{"formula": "La₃Sb₂Se", "sg": "No. 164", "xc": "r2SCAN+rVV10", "remark": "metallic, and in good metals electrons carry most of the heat", "κ_e at room temperature (Wiedemann–Franz, r2SCAN) [W/(m K)]": 21, "Pugh ratio (K/G)": 1.77, "v_l [km/s]": 4.17, "v_t [km/s]": 2.37, "v_m [km/s]": 2.63, "Θ_D [K]": 245, "minimal lattice thermal conductivity (k_min) [W/(m K)]": 0.49}
{"formula": "B2 MgAg", "xc": "DFT (r2SCAN)", "remark": "metallic, and in good metals electrons carry most of the heat", "electronic thermal conductivity LσT at room temperature (Wiedemann–Franz) [W/(m K)]": 200, "Pugh ratio (K/G)": 2.20, "v_l [km/s]": 4.32, "v_t [km/s]": 2.30, "v_m [km/s]": 2.57, "Θ_D [K]": 292, "minimal lattice thermal conductivity (k_min) [W/(m K)]": 0.72}
{"formula": "SrMgZn", "sg": "P4/nmm", "xc": "DFT (r2SCAN)", "remark": "metallic, and in good metals electrons carry most of the heat", "electronic thermal conductivity LσT at room temperature (Wiedemann–Franz) [W/(m K)]": 47, "Pugh ratio (K/G)": 1.91, "v_l [km/s]": 3.83, "v_t [km/s]": 2.13, "v_m [km/s]": 2.37, "Θ_D [K]": 232, "minimal lattice thermal conductivity (k_min) [W/(m K)]": 0.49}
{"formula": "SrAuSn3", "sg": "I4mm", "xc": "DFT (r2SCAN)", "remark": "metallic, and in good metals electrons carry most of the heat", "electronic thermal conductivity LσT at room temperature (Wiedemann–Franz) [W/(m K)]": 22, "Pugh ratio (K/G)": 5.42, "v_l [km/s]": 3.06, "v_t [km/s]": 1.18, "v_m [km/s]": 1.33, "Θ_D [K]": 131, "minimal lattice thermal conductivity (k_min) [W/(m K)]": 0.33}